Computed values

amorphous In-Ga-Zn-O (In:Ga:Zn = 4:2:3), O atom (bonded to 3 In and 1 Zn; to 3 In without the defect; 3.03 Å from the defect) at an O vacancy holding one H (charge -1; as H on metal; the missing O was bonded to 1 In, 1 Ga and 2 Zn; nearest metals Zn at 1.6 Å, In at 2.0 Å, In at 2.2 Å, Zn at 2.3 Å and Ga at 3.0 Å) by r2SCAN (remark: such values missed their lab check; a learned potential made the glass; it may ionize in a larger cell; metals trap two of the electrons, and in HSE06 such forms are almost never as stable as charge +1) -> ¹⁷O quadrupolar coupling constant C_Q 3.64 MHz, ηQ 0.60